First-principles data

| Crystal | Case | Method | Remark | 1σ scatter in ΔEB(Ga 2p) over 8 sites where the atom is Ga [eV] |
|---|---|---|---|---|
| amorphous indium gallium oxide with an atomic In:Ga ratio of 1:5 | nearest metal to an H on metal at interstitial H (charge -1) | HSE06 ΔSCF on r²SCAN geometries | not checked against measurements; a learned potential made the glass; some sites include a lasting rearrangement of the glass; most sites probably have a lower form | 0.12 |